{"compound": "monoclinic La₂Pd₅Pt₃Al₆", "space_group": "No. 6", "method": "AM05", "remark": "doubtful: it includes the strain energy of another functional's geometry", "mixing energy relative to LaPt₄Al₃ and LaPd₄Al₃ in the R3̄m structure [meV atom⁻¹]": 24.50}